Relaxed structures from a DFT study of a Si dangling bond (backed by two Si and one Ge, a model of the Pb1 centre) near the interface of SiO2 on Si0.5Ge0.5(001) strained to Si

They can include metastable forms and reference structures, such as a clean host or a free molecule. Learned potentials proposed many of the starting structures, and made any amorphous part.

A reaction's end (Ge44H7O70Si89, net moment 1 μB), relaxed in r2SCAN:
210
Lattice="10.8886 0 0 0 10.8886 0 0.5626 0.159 30.5215" pbc="T T T"
O 2.859 8.171 0.122
O 8.377 2.68 0.244
Si 4.395 4.154 0.631
Si 1.685 7.098 0.574
Si 3.934 9.331 0.611
Si 1.317 1.261 0.702
Si 7.499 7.365 0.749
Si 9.14 9.116 0.736
Si 7.284 1.555 0.759
Si 9.443 3.798 0.83
Si 2.791 5.405 1.857
Ge 5.617 8.243 1.931
Ge 5.723 2.813 2.046
Si 8.309 5.512 1.985
Ge 0.138 8.245 1.957
Si 2.813 10.894 1.988
Si 8.28 10.833 2.109
Ge 0.101 2.651 2.169
Ge 4.2 6.778 3.293
Ge 4.216 1.402 3.351
Si 1.528 4.099 3.39
Ge 9.709 6.806 3.42
Si 1.49 9.571 3.417
Si 7.02 4.178 3.466
Si 6.875 9.567 3.474
Ge 9.618 1.28 3.55
Si 2.874 8.192 4.73
Si 2.886 2.78 4.78
Si 8.319 2.781 4.846
Ge 0.166 5.412 4.845
Ge 5.552 5.452 4.821
Si 8.302 8.208 4.786
Ge 5.529 0.025 4.862
Ge 0.145 10.825 4.919
Ge 1.547 1.398 6.217
Ge 6.96 1.413 6.236
Si 4.191 4.102 6.227
Ge 1.565 6.836 6.202
Ge 6.969 6.841 6.214
Si 4.151 9.526 6.208
Si 9.658 4.083 6.251
Si 9.609 9.503 6.262
Ge 5.582 2.792 7.646
Si 2.865 5.443 7.63
Si 8.294 5.425 7.612
Ge 0.147 8.188 7.632
Ge 5.572 8.231 7.624
Si 2.835 10.867 7.62
Si 8.287 10.886 7.631
Ge 0.157 2.76 7.656
Ge 4.176 1.378 9.002
Si 1.54 4.106 9.041
Ge 9.646 6.784 9.02
Si 1.506 9.543 9.044
Si 6.945 9.571 9.038
Ge 9.633 1.366 9.055
Si 6.977 4.115 9.055
Ge 4.197 6.829 9.05
Si 2.881 2.768 10.426
Ge 11.031 5.407 10.448
Si 8.297 8.192 10.376
Ge 5.546 10.911 10.433
Si 8.309 2.777 10.459
Ge 5.59 5.44 10.465
Si 2.847 8.221 10.452
Ge 11.02 10.859 10.471
Ge 1.559 1.385 11.835
Ge 7 6.846 11.848
Si 9.594 9.491 11.81
Si 4.164 9.593 11.846
Ge 6.916 1.423 11.851
Si 4.198 4.098 11.856
Si 9.664 4.09 11.878
Ge 1.533 6.793 11.858
Ge 10.953 8.137 13.222
Ge 5.583 8.269 13.188
Si 8.207 10.817 13.152
Ge 5.561 2.818 13.332
Ge 11.077 2.752 13.256
Si 2.887 5.414 13.279
Si 8.335 5.453 13.264
Si 2.86 10.919 13.303
Ge 9.605 1.267 14.471
Ge 4.261 6.877 14.61
Si 1.452 9.488 14.551
Si 1.576 4.065 14.701
Si 7.007 4.187 14.703
Si 6.91 9.563 14.666
Ge 4.195 1.419 14.784
Ge 9.62 6.796 14.771
Si 8.336 2.67 15.861
Si 2.812 8.218 15.943
Si 10.909 10.751 15.86
Ge 11.092 5.388 16.102
Ge 5.806 5.728 16.104
Si 8.25 8.266 16.091
Si 3.07 2.976 16.223
Ge 5.63 10.928 16.163
O 1.012 0.956 16.557
Si 1.813 6.635 17.337
Si 3.978 9.649 17.34
Si 7.324 1.24 17.391
Si 4.216 4.641 17.353
Si 9.414 9.798 17.377
O 2.48 2.487 17.723
Si 0.933 1.966 17.812
Ge 6.911 7.209 17.764
O 8.412 0.114 17.901
Si 10.569 3.895 17.868
O 3.056 5.694 17.86
H 3.052 10.596 18.02
H 9.145 3.73 18.198
O 1.079 7.31 18.635
O 6.799 2.088 18.681
O 4.996 4.058 18.661
O 9.941 9.024 18.735
Si 5.3 8.566 18.88
O 0.493 1.106 19.116
O 0.559 4.378 19.192
Si 6.3 3.455 19.389
O 9.584 6.441 19.426
Si 10.621 7.717 19.416
O 7.522 4.53 19.471
Si 7.988 6.086 19.656
O 5.93 9.829 19.742
H 11.031 4.931 19.858
O 4.694 7.531 20.014
Si 10.99 1.127 20.682
O 5.846 3.1 20.881
O 11.041 8.078 20.935
O 9.379 1.038 20.955
O 4.693 0.766 21.332
O 0.663 2.472 21.34
O 7.785 6.399 21.253
Si 5.653 10.364 21.251
O 0.759 10.673 21.315
O 3.268 2.924 21.534
Si 4.531 7.636 21.628
Si 4.739 2.327 21.759
Si 10.966 9.347 21.94
O 7.074 10.792 21.865
O 1.573 4.886 21.98
O 3.018 7.203 22.005
Si 8.63 0.174 22.119
Si 1.806 3.265 22.143
O 4.909 9.16 22.056
O 9.393 9.637 22.221
O 5.514 6.634 22.418
Si 7.022 6.127 22.669
Si 2.349 6.002 22.861
O 7.033 4.561 23.108
O 5.254 2.535 23.283
O 0.835 9.041 23.322
O 8.771 0.96 23.517
O 3.531 5.196 23.618
O 1.634 2.762 23.666
O 7.654 6.982 23.893
O 1.393 6.598 24.014
Si 6.264 3.513 24.093
H 2.099 3.211 24.38
Si 0.677 7.958 24.505
O 10.022 7.632 24.733
O 7.279 2.579 24.931
Si 8.147 1.214 24.978
O 5.418 4.379 25.17
Si 3.986 5.115 25.159
Si 8.565 7.197 25.213
O 7.236 10.819 25.416
O 2.823 4.21 25.844
O 4.096 6.587 25.802
O 1.309 8.522 25.864
O 9.389 1.438 25.989
O 8.665 5.794 26.034
O 8.004 8.383 26.174
O 5.48 8.846 26.194
H 2.78 10.545 26.274
Si 6.924 9.572 26.413
O 0.801 2.709 26.666
Si 4.591 7.675 26.898
Si 2.144 9.401 26.935
Si 10.198 2.237 27.13
Si 2.081 3.575 27.132
O 9.378 3.598 27.479
Si 8.98 5.175 27.498
O 3.295 8.406 27.542
O 3.153 2.616 27.863
O 5.309 4.175 27.923
O 6.951 10.188 27.918
O 5.465 6.853 27.999
O 1.672 4.791 28.103
O 1.14 9.953 28.081
O 5.426 1.471 28.241
O 10.215 6.028 28.15
O 10.386 1.184 28.355
O 7.638 5.337 28.381
Si 4.608 2.834 28.526
Si 6.048 5.464 28.603
Si 6.188 0.244 28.989
Si 0.601 5.55 29.042
Si 11.047 10.77 29.074
O 9.927 9.757 29.679
O 1.401 6.755 29.768
H 7.759 7.296 29.839
O 5.114 10.226 29.801
O 7.266 0.923 29.975
O 4.466 3.129 30.114
O 10.914 4.493 30.109
H 2.443 2.324 30.222
O 5.746 5.413 30.202
O 0.959 0.349 30.392

A reaction's end (Ge44H7O70Si89, net moment 1 μB), relaxed in r2SCAN:
210
Lattice="10.8886 0 0 0 10.8886 0 0.5626 0.159 30.5215" pbc="T T T"
O 2.867 8.168 0.127
O 8.385 2.677 0.245
Si 4.399 4.159 0.625
Si 1.692 7.095 0.579
Si 3.941 9.328 0.617
Si 1.323 1.254 0.701
Si 9.146 9.117 0.741
Si 7.288 1.553 0.756
Si 9.451 3.794 0.833
Si 7.505 7.364 0.755
Si 2.799 5.405 1.865
Ge 5.624 8.241 1.94
Ge 5.728 2.816 2.043
Si 8.316 5.509 1.99
Ge 0.144 8.244 1.96
Si 2.818 10.89 1.994
Si 8.283 10.834 2.114
Ge 0.107 2.643 2.172
Ge 4.206 6.777 3.304
Ge 4.223 1.404 3.352
Si 1.533 4.095 3.394
Ge 9.714 6.807 3.424
Si 1.496 9.568 3.425
Si 7.026 4.176 3.471
Si 6.881 9.568 3.481
Ge 9.622 1.28 3.56
Si 2.88 8.193 4.742
Si 2.893 2.779 4.786
Ge 0.172 5.413 4.85
Ge 5.56 5.45 4.831
Si 8.309 8.209 4.792
Ge 5.535 0.028 4.868
Si 8.326 2.783 4.858
Ge 0.152 10.823 4.927
Ge 1.557 1.396 6.224
Ge 6.965 1.414 6.248
Si 4.197 4.101 6.236
Ge 1.569 6.835 6.212
Ge 6.978 6.843 6.223
Si 4.159 9.53 6.22
Si 9.667 4.088 6.265
Si 9.614 9.503 6.272
Si 2.87 5.441 7.639
Si 8.301 5.432 7.629
Ge 0.152 8.188 7.644
Ge 5.582 8.235 7.635
Si 2.847 10.872 7.637
Si 8.293 10.887 7.643
Ge 0.173 2.761 7.664
Ge 5.587 2.794 7.662
Ge 4.188 1.381 9.028
Ge 9.652 6.792 9.042
Ge 9.641 1.374 9.06
Si 1.557 4.099 9.059
Si 6.979 4.122 9.068
Ge 4.202 6.83 9.054
Si 1.512 9.545 9.053
Si 6.953 9.573 9.055
Si 8.303 8.203 10.405
Si 2.903 2.776 10.464
Si 8.316 2.783 10.466
Ge 5.588 5.447 10.48
Ge 11.035 5.394 10.456
Si 2.855 8.221 10.458
Ge 5.562 10.914 10.461
Ge 11.029 10.871 10.477
Si 9.601 9.519 11.828
Ge 1.565 1.387 11.854
Ge 6.941 1.433 11.873
Si 4.23 4.101 11.906
Si 9.66 4.093 11.894
Ge 1.55 6.773 11.851
Ge 6.994 6.848 11.864
Si 4.168 9.591 11.858
Ge 10.968 8.127 13.187
Ge 5.58 8.271 13.211
Si 8.239 10.853 13.199
Ge 11.065 2.745 13.272
Si 2.891 5.418 13.312
Si 8.322 5.452 13.279
Si 2.866 10.916 13.316
Ge 5.623 2.833 13.383
Si 1.458 9.45 14.528
Ge 9.615 1.298 14.561
Ge 4.274 6.872 14.647
Si 1.546 4.059 14.719
Ge 9.607 6.827 14.738
Si 6.908 9.59 14.668
Ge 4.213 1.427 14.779
Si 7.075 4.184 14.798
Si 10.936 10.698 15.862
Si 2.817 8.226 15.966
Si 8.517 2.78 16.059
Ge 11.054 5.434 16.097
Si 8.253 8.297 16.073
Si 3.07 2.982 16.197
Ge 5.82 5.73 16.158
Ge 5.658 10.966 16.177
O 1.185 0.767 16.549
Si 3.998 9.675 17.347
Si 7.368 1.268 17.44
Si 4.191 4.632 17.358
Si 1.79 6.639 17.353
Si 9.424 9.79 17.397
Si 10.359 3.582 17.629
Si 0.993 1.843 17.742
O 2.498 2.465 17.695
Ge 6.937 7.249 17.763
O 8.424 0.102 17.938
O 3.008 5.661 17.861
H 3.091 10.606 18.066
H 0.584 4.361 18.374
O 6.739 2.083 18.702
O 4.884 3.984 18.677
O 1.085 7.258 18.686
O 9.941 8.971 18.729
Si 5.319 8.585 18.877
O 9.448 3.289 18.991
O 0.543 1.022 19.069
Si 6.229 3.456 19.393
O 7.341 4.631 19.437
O 9.583 6.393 19.437
Si 10.613 7.67 19.444
Si 7.972 6.11 19.657
O 5.942 9.846 19.744
H 9.818 3.682 19.789
O 4.715 7.541 20.005
Si 10.99 1.134 20.62
O 9.391 1.047 20.945
O 5.812 3.106 20.899
O 11.031 8.098 20.948
O 0.655 2.553 21.157
O 7.801 6.404 21.266
Si 5.667 10.371 21.256
O 0.762 10.716 21.331
O 4.686 0.756 21.35
O 3.241 2.89 21.564
Si 4.549 7.639 21.619
Si 4.722 2.316 21.777
O 1.595 4.917 21.891
Si 10.971 9.376 21.941
O 7.084 10.819 21.862
O 3.029 7.228 21.993
Si 8.64 0.199 22.117
Si 1.761 3.296 22.072
O 4.947 9.153 22.061
O 9.4 9.664 22.235
O 5.512 6.614 22.407
Si 7.023 6.119 22.669
Si 2.343 6.016 22.818
O 7.033 4.55 23.109
O 5.241 2.527 23.299
O 0.845 9.067 23.323
O 8.767 0.997 23.512
O 1.456 2.806 23.58
O 3.502 5.195 23.596
O 7.636 6.973 23.904
O 1.363 6.598 23.959
Si 6.253 3.514 24.096
H 1.934 3.199 24.317
Si 0.67 7.959 24.481
O 10.01 7.649 24.707
O 7.262 2.584 24.949
Si 8.14 1.223 24.977
Si 3.96 5.117 25.135
O 5.398 4.393 25.157
Si 8.565 7.2 25.209
O 7.239 10.815 25.402
O 2.802 4.207 25.821
O 4.071 6.59 25.783
O 1.308 8.486 25.853
O 9.378 1.44 25.994
O 8.688 5.8 26.033
O 8.003 8.383 26.174
O 5.479 8.842 26.179
H 2.753 10.533 26.246
Si 6.921 9.571 26.403
O 0.799 2.701 26.655
Si 4.583 7.672 26.878
Si 2.131 9.386 26.917
Si 10.197 2.236 27.129
Si 2.077 3.574 27.118
O 9.387 3.603 27.484
Si 8.986 5.18 27.499
O 3.294 8.41 27.53
O 3.152 2.621 27.853
O 5.315 4.168 27.915
O 6.943 10.19 27.908
O 5.457 6.845 27.977
O 1.666 4.788 28.092
O 1.126 9.941 28.062
O 5.418 1.467 28.246
O 10.214 6.032 28.167
O 10.39 1.184 28.354
O 7.637 5.342 28.371
Si 4.606 2.834 28.522
Si 6.046 5.463 28.59
Si 6.189 0.242 28.988
Si 0.607 5.546 29.045
Si 11.05 10.765 29.067
O 9.931 9.759 29.684
O 1.415 6.746 29.771
H 7.762 7.295 29.846
O 5.124 10.221 29.808
O 7.272 0.922 29.97
O 4.462 3.137 30.109
O 10.926 4.487 30.115
H 2.452 2.323 30.231
O 5.743 5.418 30.19
O 0.98 0.341 30.377

A reaction's end (Ge44H7O70Si89, net moment 1 μB), relaxed in r2SCAN:
210
Lattice="10.8886 0 0 0 10.8886 0 0.5626 0.159 30.5215" pbc="T T T"
O 2.867 8.183 0.123
O 8.383 2.691 0.241
Si 4.41 4.157 0.63
Si 1.694 7.106 0.57
Si 3.945 9.34 0.611
Si 1.33 1.27 0.701
Si 7.507 7.376 0.748
Si 9.152 9.126 0.737
Si 7.295 1.562 0.757
Si 9.449 3.81 0.827
Si 2.803 5.414 1.852
Ge 5.625 8.252 1.933
Si 2.825 0.018 1.989
Ge 5.735 2.82 2.05
Si 8.315 5.523 1.986
Ge 0.148 8.254 1.955
Si 8.291 10.844 2.11
Ge 0.106 2.659 2.164
Ge 4.205 6.789 3.293
Ge 4.223 1.416 3.353
Si 1.533 4.111 3.383
Ge 9.714 6.821 3.419
Si 1.496 9.585 3.416
Si 7.027 4.191 3.469
Si 6.881 9.582 3.473
Ge 9.623 1.296 3.554
Si 2.878 8.206 4.731
Si 2.889 2.796 4.778
Ge 0.173 5.427 4.839
Ge 5.556 5.465 4.824
Si 8.307 8.224 4.785
Ge 5.535 0.038 4.862
Si 8.326 2.798 4.852
Ge 0.151 10.84 4.92
Ge 1.551 1.417 6.217
Ge 6.961 1.429 6.239
Si 4.191 4.117 6.229
Ge 1.566 6.851 6.202
Ge 6.972 6.861 6.214
Si 4.155 9.543 6.209
Si 9.667 4.106 6.253
Si 9.61 9.52 6.263
Ge 5.58 2.807 7.649
Si 8.3 5.449 7.613
Si 2.865 5.46 7.632
Ge 0.146 8.203 7.631
Ge 5.575 8.251 7.626
Si 2.841 10.889 7.621
Si 8.286 10.904 7.635
Ge 0.164 2.784 7.657
Ge 4.178 1.395 9.015
Ge 9.628 1.399 9.049
Si 6.977 4.137 9.045
Ge 4.197 6.848 9.048
Ge 9.643 6.811 9.03
Si 1.504 9.564 9.035
Si 6.941 9.592 9.047
Si 1.547 4.123 9.052
Si 2.89 2.79 10.447
Ge 11.023 5.421 10.45
Si 2.847 8.247 10.443
Si 8.293 8.221 10.392
Si 8.297 2.802 10.459
Ge 5.595 5.459 10.457
Ge 5.548 10.933 10.454
Ge 11.017 10.891 10.451
Ge 1.548 1.4 11.834
Ge 1.532 6.817 11.839
Si 9.582 9.556 11.803
Ge 6.912 1.457 11.873
Si 4.229 4.116 11.872
Si 9.643 4.113 11.88
Ge 6.99 6.859 11.852
Si 4.155 9.611 11.854
Ge 11.04 2.752 13.244
Ge 10.952 8.188 13.169
Ge 5.57 8.277 13.193
Si 8.216 10.876 13.188
Si 2.898 5.448 13.253
Si 8.318 5.471 13.28
Si 2.846 10.94 13.31
Ge 5.58 2.85 13.389
Ge 9.595 1.311 14.549
Si 1.434 9.497 14.542
Si 1.561 4.083 14.628
Ge 4.256 6.882 14.626
Ge 9.61 6.873 14.715
Si 6.892 9.592 14.652
Ge 4.159 1.446 14.805
Si 7.034 4.21 14.782
Si 2.788 8.224 15.939
Si 10.925 10.76 15.883
Si 8.404 2.742 16.031
Ge 11.139 5.495 15.957
Ge 5.796 5.751 16.147
Si 8.249 8.319 16.073
Si 3 3.036 16.195
Ge 5.573 10.909 16.159
O 1.11 0.903 16.57
Si 1.783 6.649 17.336
Si 7.245 1.216 17.371
Si 4.169 4.653 17.353
Si 3.939 9.645 17.362
Si 9.406 9.823 17.403
O 2.323 2.677 17.701
Ge 6.92 7.263 17.745
Si 0.887 1.924 17.811
Si 9.876 3.28 17.812
O 8.38 0.133 17.923
H 10.168 4.726 17.936
O 3.001 5.692 17.875
H 3.028 10.601 18.047
O 1.049 7.287 18.64
O 6.689 2.068 18.66
O 4.863 3.995 18.671
O 9.93 9.029 18.749
Si 5.297 8.571 18.878
O 0.621 1.003 19.128
O 9.35 2.916 19.327
Si 6.228 3.468 19.346
O 7.38 4.611 19.287
O 9.56 6.451 19.421
Si 10.6 7.705 19.432
H 8.938 2.078 19.56
Si 7.97 6.097 19.611
O 5.943 9.831 19.73
O 4.721 7.525 20.018
Si 11.081 1.076 20.687
O 5.88 3.149 20.878
O 11.055 8.078 20.94
O 9.466 0.917 20.974
O 7.763 6.345 21.218
O 4.793 0.78 21.337
O 0.741 2.46 21.275
Si 5.704 10.348 21.25
O 0.843 10.647 21.379
O 3.322 2.897 21.563
Si 4.555 7.634 21.634
Si 4.807 2.337 21.769
O 7.151 10.7 21.854
O 1.638 4.865 21.954
O 3.045 7.195 22.017
Si 11.04 9.314 21.983
Si 1.848 3.249 22.134
O 4.926 9.162 22.05
Si 8.691 10.996 22.163
O 9.479 9.599 22.339
O 5.539 6.645 22.439
Si 7.047 6.121 22.66
Si 2.389 5.975 22.858
O 7.066 4.566 23.133
O 5.325 2.527 23.292
O 0.933 8.978 23.343
O 8.776 0.971 23.516
O 3.578 5.178 23.617
O 1.626 2.748 23.652
O 7.71 6.989 23.861
O 1.424 6.533 24.025
Si 6.308 3.517 24.118
H 2.077 3.194 24.376
Si 0.73 7.902 24.525
O 10.068 7.607 24.749
Si 8.174 1.216 24.989
O 7.323 2.591 24.965
O 5.445 4.372 25.191
Si 4.013 5.108 25.163
Si 8.597 7.192 25.201
O 7.259 10.821 25.418
O 2.844 4.209 25.845
O 4.117 6.583 25.807
O 1.357 8.453 25.891
O 9.426 1.42 25.99
O 8.668 5.789 26.027
O 8.034 8.385 26.155
O 5.51 8.838 26.188
H 2.784 10.518 26.259
Si 6.951 9.567 26.409
O 0.828 2.708 26.662
Si 4.623 7.67 26.899
Si 2.17 9.375 26.943
Si 10.228 2.233 27.127
Si 2.105 3.575 27.134
O 9.402 3.593 27.468
Si 9 5.169 27.488
O 3.339 8.407 27.559
O 3.176 2.615 27.864
O 5.335 4.171 27.927
O 6.972 10.181 27.917
O 5.504 6.848 27.994
O 1.694 4.786 28.111
O 10.239 6.026 28.129
O 1.159 9.938 28.079
O 5.448 1.468 28.238
O 10.42 1.186 28.356
O 7.668 5.326 28.387
Si 4.631 2.832 28.528
Si 6.077 5.459 28.605
Si 6.208 0.24 28.986
Si 0.617 5.554 29.036
Si 11.073 10.766 29.072
O 9.945 9.764 29.68
O 1.414 6.762 29.762
H 7.766 7.309 29.839
O 5.131 10.228 29.8
O 7.284 0.923 29.974
O 4.486 3.128 30.116
O 10.917 4.508 30.107
H 2.45 2.34 30.224
O 5.767 5.413 30.203
O 0.993 0.343 30.387

A reaction's end (Ge44H7O70Si89, net moment 1 μB), relaxed in r2SCAN:
210
Lattice="10.8886 0 0 0 10.8886 0 0.5626 0.159 30.5215" pbc="T T T"
O 2.857 8.154 0.139
O 8.367 2.667 0.255
Si 4.392 4.14 0.636
Si 1.685 7.077 0.585
Si 3.927 9.317 0.63
Si 1.312 1.23 0.708
Si 9.13 9.103 0.745
Si 7.275 1.538 0.764
Si 9.44 3.78 0.837
Si 7.494 7.347 0.759
Si 2.794 5.392 1.871
Ge 5.614 8.227 1.943
Si 8.306 5.493 1.995
Ge 0.131 8.226 1.959
Si 2.805 10.874 2.009
Ge 5.713 2.792 2.053
Si 8.272 10.818 2.12
Ge 0.099 2.628 2.172
Ge 4.198 6.763 3.307
Ge 4.21 1.385 3.365
Si 1.525 4.079 3.395
Ge 9.705 6.79 3.428
Si 1.481 9.549 3.43
Si 7.013 4.158 3.473
Si 6.871 9.551 3.486
Ge 9.613 1.264 3.56
Si 2.869 8.175 4.744
Si 2.88 2.765 4.792
Ge 5.55 5.434 4.832
Si 8.3 8.191 4.796
Si 8.315 2.764 4.856
Ge 0.164 5.395 4.851
Ge 0.138 10.808 4.93
Ge 5.525 10.896 4.874
Ge 1.54 1.384 6.228
Ge 6.957 1.395 6.249
Si 4.187 4.085 6.239
Ge 1.562 6.817 6.215
Ge 6.967 6.825 6.225
Si 4.147 9.51 6.221
Si 9.656 4.068 6.259
Si 9.604 9.486 6.275
Si 2.864 5.425 7.645
Si 8.294 5.409 7.622
Ge 0.144 8.171 7.643
Ge 5.571 8.215 7.636
Si 2.832 10.855 7.63
Si 8.284 10.868 7.646
Ge 0.152 2.747 7.67
Ge 5.579 2.775 7.659
Ge 4.173 1.361 9.017
Ge 9.643 6.769 9.032
Ge 9.626 1.353 9.07
Si 1.54 4.088 9.058
Si 6.977 4.098 9.063
Ge 4.198 6.812 9.064
Si 1.503 9.532 9.05
Si 6.943 9.552 9.056
Si 2.88 2.75 10.448
Si 8.297 8.174 10.395
Ge 5.545 10.897 10.449
Si 8.297 2.759 10.479
Ge 5.597 5.422 10.476
Ge 11.029 5.392 10.46
Si 2.849 8.215 10.456
Ge 11.019 10.851 10.48
Si 9.591 9.489 11.818
Ge 1.556 1.366 11.86
Ge 6.899 1.41 11.881
Si 4.209 4.079 11.871
Si 9.66 4.072 11.887
Ge 1.532 6.794 11.856
Ge 7.004 6.819 11.868
Si 4.164 9.58 11.861
Ge 10.96 8.142 13.222
Ge 5.583 8.249 13.197
Si 8.207 10.808 13.171
Ge 11.065 2.736 13.274
Si 2.898 5.42 13.261
Si 8.34 5.422 13.288
Si 2.864 10.901 13.33
Ge 5.542 2.801 13.381
Ge 9.599 1.247 14.498
Ge 4.267 6.855 14.622
Si 1.463 9.466 14.576
Si 1.584 4.08 14.671
Si 7.012 4.15 14.734
Si 6.91 9.538 14.671
Ge 4.155 1.407 14.847
Ge 9.641 6.793 14.757
Si 10.931 10.744 15.877
Si 8.368 2.67 15.961
Si 2.813 8.175 15.972
Ge 11.122 5.412 16.105
Ge 5.815 5.711 16.113
Si 8.262 8.235 16.083
Ge 5.617 10.888 16.173
Si 2.996 3.006 16.258
O 1.019 0.959 16.594
Si 10.015 3.673 17.24
Si 7.321 1.157 17.41
Si 4.249 4.602 17.372
Si 1.85 6.588 17.402
Si 3.995 9.6 17.369
Si 9.442 9.746 17.37
Si 0.733 2.067 17.75
O 2.23 2.717 17.739
Ge 6.957 7.163 17.782
O 3.089 5.644 17.921
O 8.417 10.924 17.913
H 3.074 10.554 18.053
O 5.071 4.002 18.649
O 6.804 1.983 18.72
O 1.143 7.223 18.724
O 10.001 8.948 18.696
Si 5.362 8.552 18.901
O 11.179 1.224 19.059
Si 6.381 3.399 19.375
O 7.653 4.423 19.376
Si 10.661 7.665 19.447
O 9.641 6.391 19.468
Si 8.062 5.99 19.638
O 5.973 9.844 19.739
O 4.767 7.537 20.054
Si 10.931 1.25 20.65
O 5.928 3.123 20.888
O 11.062 8.137 20.942
O 9.351 1.21 21.045
O 0.713 2.613 21.177
O 7.757 6.281 21.222
Si 5.667 10.424 21.227
O 4.682 0.815 21.262
O 0.714 10.784 21.253
O 3.322 3.017 21.445
Si 4.769 2.368 21.715
Si 4.587 7.69 21.661
O 1.626 4.985 21.893
Si 10.944 9.443 21.889
O 7.056 10.918 21.863
Si 1.854 3.37 22.016
O 3.062 7.297 22.029
Si 8.611 0.262 22.148
O 4.95 9.224 22.06
O 9.362 9.714 22.129
O 5.553 6.696 22.482
Si 7.042 6.102 22.674
Si 2.348 6.092 22.834
O 6.994 4.554 23.153
O 5.205 2.553 23.264
O 0.791 9.169 23.292
O 1.638 2.832 23.536
O 8.766 0.93 23.599
O 3.484 5.261 23.632
O 7.759 6.961 23.85
O 1.324 6.686 23.928
H 10.804 3.313 24.091
Si 6.215 3.502 24.116
H 2.168 3.191 24.259
O 9.947 3.65 24.397
H 10.051 4.604 24.439
Si 0.676 8.07 24.466
O 10.034 7.758 24.797
Si 8.088 1.204 25.032
O 7.178 2.537 24.972
O 5.351 4.372 25.178
Si 3.926 5.116 25.172
Si 8.586 7.23 25.215
O 7.158 10.798 25.419
O 2.758 4.173 25.804
O 1.399 8.615 25.784
O 4.019 6.564 25.866
O 8.734 5.824 26.025
O 9.278 1.374 26.11
O 7.935 8.365 26.171
O 5.418 8.825 26.212
Si 6.861 9.557 26.42
H 2.833 10.61 26.387
O 0.777 2.642 26.665
Si 4.535 7.665 26.94
Si 2.149 9.443 26.953
Si 2.04 3.54 27.112
Si 10.157 2.232 27.151
O 9.381 3.616 27.513
Si 8.985 5.19 27.499
O 3.25 8.409 27.588
O 3.139 2.615 27.849
O 5.296 4.171 27.927
O 6.907 10.167 27.927
O 5.418 6.85 28.037
O 1.624 4.766 28.07
O 1.076 9.954 28.053
O 10.198 6.043 28.192
O 5.405 1.466 28.256
O 7.615 5.365 28.334
O 10.375 1.215 28.411
Si 4.587 2.832 28.527
Si 6.032 5.46 28.606
Si 6.165 0.236 29
Si 0.594 5.53 29.049
Si 11.02 10.773 29.084
O 9.903 9.757 29.691
O 1.424 6.717 29.772
O 5.093 10.226 29.823
H 7.753 7.277 29.85
O 7.255 0.91 29.978
O 4.435 3.133 30.114
O 10.918 4.472 30.122
H 2.438 2.286 30.223
O 5.765 5.386 30.211
O 0.969 0.304 30.4
